At the strained cells' stresses (r2SCAN+rVV10) level, tetragonal thallium indium diselenide (TlInSe₂) (I4/mcm, #140) shows a longitudinal modulus, as AMSET was given it of 54 GPa.

At the strained cells' stresses (r2SCAN+rVV10) level, trigonal ordered Hg₀.₇₅Zn₀.₂₅S (P3₁21, #152) shows a longitudinal modulus, as AMSET was given it of 66 GPa.

At the strained cells' stresses (r2SCAN) level, LaMo3O6 (P-1) (temperature: 900, bands: hse06, carriers: electrons, doping: 19) shows a longitudinal modulus, as AMSET was given it of 269 GPa.

At the strained cells' stresses (r2SCAN+rVV10) level, monoclinic Te₂Se (C2, #5) (temperature: 900, bands: hse06, carriers: electrons, doping: 19) shows a longitudinal modulus, as AMSET was given it of 43 GPa.

At the strained cells' stresses (r2SCAN+rVV10) level, CsAu (Fm-3m) (temperature: 600, bands: hse06, carriers: electrons, doping: 19) shows a longitudinal modulus, as AMSET was given it of 17 GPa.

At the strained cells' stresses (r2SCAN+rVV10) level, rhombohedral CdAlSbTe (R3m, #160) shows a longitudinal modulus, as AMSET was given it of 79 GPa.

At the strained cells' stresses (r2SCAN+rVV10) level, orthorhombic KNaGa₂Bi₂Sb₆ (Pmn2₁, #31) (temperature: 600, bands: hse06, carriers: electrons, doping: 19) shows a longitudinal modulus, as AMSET was given it of 49 GPa.

According to strained cells' stresses (r2SCAN), monoclinic MgCd₂ZnSb₄ (Pc, #7) (temperature: 600, bands: hse06, carriers: holes, doping: 19) has a longitudinal modulus, as AMSET was given it of 77 GPa.

According to strained cells' stresses (r2SCAN+rVV10), α-silver aluminate (temperature: 300, carriers: electrons, doping: 19) has a longitudinal modulus, as AMSET was given it of 265 GPa.

According to strained cells' stresses (r2SCAN), triclinic KMo₂O₄ (P1, #1) (temperature: 900, bands: hse06, carriers: electrons, doping: 19) has a longitudinal modulus, as AMSET was given it of 158 GPa.

According to strained cells' stresses (r2SCAN+rVV10), orthorhombic ordered Mg₀.₅Cd₀.₅Sb₂ (F222, #22) (temperature: 300, bands: hse06, carriers: holes, doping: 19) has a longitudinal modulus, as AMSET was given it of 56 GPa.

According to strained cells' stresses (r2SCAN+rVV10), chalcopyrite MgSnSb₂ (temperature: 600, bands: hse06, carriers: holes, doping: 19) has a longitudinal modulus, as AMSET was given it of 66 GPa.

According to r2SCAN, monoclinic AgGaSi₂As₂P₂ (C2, #5) (temperature: 300, carriers: holes, doping: 19) has a longitudinal modulus, as AMSET was given it of 145 GPa.

According to strained cells' stresses (r2SCAN), SnS2 (Fd-3m) has a longitudinal modulus, as AMSET was given it of 84 GPa.

At the strained cells' stresses (r2SCAN) level, β-gallium nitride (temperature: 300, bands: hse06, carriers: holes, doping: 19) shows a longitudinal modulus, as AMSET was given it of 347 GPa.

At the strained cells' stresses (r2SCAN+rVV10) level, rhombohedral GaGe₂AsTe₆ (R3, #146) (temperature: 600, bands: hse06, carriers: holes, doping: 19) shows a longitudinal modulus, as AMSET was given it of 50 GPa.

At the strained cells' stresses (r2SCAN) level, trigonal BiTe₄I (P3m1, #156) (temperature: 600, bands: hse06, carriers: holes, doping: 19) shows a longitudinal modulus, as AMSET was given it of 28 GPa.

At the strained cells' stresses (r2SCAN+rVV10) level, rhombohedral LiTaN₂ (R3̄m, #166) (temperature: 300, carriers: holes, doping: 19) shows a longitudinal modulus, as AMSET was given it of 302 GPa.

At the strained cells' stresses (r2SCAN+rVV10) level, chalcopyrite silver gallium telluride (temperature: 600, bands: hse06, carriers: electrons, doping: 19) shows a longitudinal modulus, as AMSET was given it of 73 GPa.

According to strained cells' stresses (r2SCAN+rVV10), stibnite antimony trisulfide has a longitudinal modulus, as AMSET was given it of 51 GPa.

At the strained cells' stresses (r2SCAN) level, orthorhombic ordered HgAs₁.₅P₀.₅ (P2₁2₁2₁, #19) (temperature: 600, bands: hse06, carriers: holes, doping: 19) shows a longitudinal modulus, as AMSET was given it of 83 GPa.

According to strained cells' stresses (r2SCAN), monoclinic Se₂S (P2₁/c, #14) (temperature: 900, bands: hse06, carriers: electrons, doping: 19) has a longitudinal modulus, as AMSET was given it of 20 GPa.

At the strained cells' stresses (r2SCAN+rVV10) level, rhombohedral Bi₂MgTe₄ (R3̄m, #166) shows a longitudinal modulus, as AMSET was given it of 57 GPa.

According to strained cells' stresses (r2SCAN), trigonal Tl₂CuCdScTe₄ (P3m1, #156) (temperature: 600, bands: hse06, carriers: holes, doping: 19) has a longitudinal modulus, as AMSET was given it of 58 GPa.